Calculated properties

SCAN gives monoclinic Ti3WNi2Al6 (P2/m, #10) a DOS within ~0.4 eV of E_F of 0.528 states/eV per atom.

GGA-PBE predicts that monoclinic Nb3WO8 (P2/m, #10) (-2% uniaxial strain along [010]) has a DOS within ~0.4 eV of E_F of 0.430 states/eV per atom and a uniaxial stress (tension positive) of -6.086 GPa.

DFT-LDA gives Cu2FeSnSe4 (I-42m) (+1.5% biaxial strain in the (001) plane) a DOS within ~0.4 eV of E_F of 0.487 states/eV per atom and a maximum local spin moment of 2.889 Bohr magnetons.

GGA-PBE gives monoclinic AgTiS2 (C2/m, #12) a DOS within ~0.4 eV of E_F of 0.386 states/eV per atom.

PW91 gives VMo7N8 (P3m1) a DOS within ~0.4 eV of E_F of 0.442 states/eV per atom.

GGA-PBEsol gives Nb2MoVS8 (Pm) a DOS within ~0.4 eV of E_F of 0.655 states/eV per atom.

r²SCAN gives tetragonal Ca3Cu2O4Cl2 (I4/mmm, #139) (-1.2% uniaxial strain along [001]) a DOS within ~0.4 eV of E_F of 0.138 states/eV per atom, a ΔE vs. the undeformed cell of 0.286 meV atom⁻¹ and a uniaxial stress (tension positive) of -0.585 GPa.

PBE+D3(BJ) predicts that orthorhombic Mo3ReS8 (Imm2, #44) (+2% biaxial strain in the (001) plane, other dimensions held) has a DOS within ~0.4 eV of E_F of 0.259 states/eV per atom, a ΔE vs. the undeformed cell of 5.108 meV atom⁻¹ and an average in-plane normal stress (+ tensile, − compressive) of 2.391 GPa.